GGA-PBEsol predicts that the band of the skeletal bend at Al bonded to C and three O (mixed with the rock of CH3 bonded to C; one mode per cell) at the reacting site after the step O-SiMe3* + [AlMe2(OiPr)]2 → O-Al2Me3(OiPr)2* + SiMe4 (earlier: SiMe3(NMe2) binds at O-H and loses NMe2 as HNMe2) on α-cristobalite SiO2(101) slab bearing 4.9 single silanols (≡Si-OH) per square nanometer of surface (1.6 nm² supercell) (remark: not checked against measurements; the product may have lower forms; less sure, as it couples to atoms that were held) has an infrared intensity I_⊥ (per cell, field perpendicular to the surface plane) of 0.0 km/mol.
DD-PBE0 on HSE06 geometries gives a zinc–carbon defect pair (Zn_Al–C_O) in alpha-Al2O3 [R-3c] (charge +2, spin 1/2, about C1 symmetry, nucleus: Zn with 3 O at 1.85 to 2.13 Å and 1 C at 2.11 Å, part of the defect, 2.11 Å from the atom with the most spin) (remark: the isotropic part lacks core polarization) an isotropic hyperfine coupling constant of ⁶⁷Zn of 47.5 MHz and a b(⁶⁷Zn) (hyperfine convention A∥ = a + 2b) of 4.86 MHz.
HSE06 (partly with r²SCAN force constants) + T-matrix and Boltzmann transport predicts that phosphorus on the oxygen site in monoclinic HfO2 (P on a threefold O site, charge -1, relaxed off-site, free carriers not included as scatterers, 1e20 /cm³, c > b > a axis convention) (remark: the same calculation in r2SCAN missed its lab check on dopants that give free carriers; the defect's scattering is probably a little low; the host's anharmonic force constants fit less well than usual) has a lattice thermal conductivity along the a axis at 300 K of 10.3 W/m·K, a lattice thermal conductivity along the b axis at 300 K of 10.8 W/m·K and a lattice thermal conductivity κ_L along c* at 300 K of 8.96 W/m·K.